First-principles data

| Crystal | Symmetry | System | Theory | Remark | Result |
|---|---|---|---|---|---|
| AlCo | Pm-3m | relaxed [100] tensile loading at a fixed hydrostatic pressure of 4 GPa, with the pressurized crystal as the stress and strain reference | r2SCAN | run without spin, though a magnetic state lies lower at the highest stress | σ<sub>true</sub> at 1% tensile strain 2.81 GPa; σ<sub>true</sub> at 2.5% tensile strain 6.20 GPa; σ<sub>true</sub> at 5% tensile strain 10.7 GPa; σ<sub>true</sub> at 7.5% tensile strain 14.1 GPa; σ<sub>true</sub> at 10% tensile strain 16.9 GPa; σ<sub>true</sub> at 12.5% tensile strain 19.3 GPa |
| Mo | Im-3m | ordered substitutional alloy with Cu occupying 1/16 of the Mo sites, neutral Mo<sub>15</sub>Cu supercell, space group Pm-3m, uniaxial tension along [100], transverse stresses relaxed | RPBE | - | σ<sub>true</sub> at 12.5% tensile strain 21.6 GPa; σ<sub>true</sub> at 13.8% tensile strain 21.1 GPa; σ<sub>true</sub> at 15% tensile strain 20.1 GPa |
| ZrN | Fm-3m | under uniaxial strain perpendicular to (100), in-plane lattice parameters fixed | RPBE | - | σ<sub>true</sub> at 1.2% tensile strain 5.43 GPa; σ<sub>true</sub> at 3% tensile strain 12.3 GPa; σ<sub>true</sub> at 6% tensile strain 20.7 GPa; σ<sub>true</sub> at 9% tensile strain 26.0 GPa |
| Ru | Fm-3m | relaxed [111] tensile loading at a fixed hydrostatic pressure of 4 GPa, with the pressurized crystal as the stress and strain reference | r2SCAN | past the first instability in r2SCAN | σ<sub>true</sub> at 20% tensile strain 55.4 GPa; σ<sub>true</sub> at 22.5% tensile strain 54.6 GPa; σ<sub>true</sub> at 25% tensile strain 53.0 GPa |